According to rev-vdW-DF2, gaseous MgNb2(C2H6O)2(OEt)12 (C2H6O has SMILES CCO) (from the crystal with space group P-1, 1 formula unit per primitive cell, an ordered model of a disordered crystal) has a lowest harmonic vibrational frequency of 15 cm⁻¹.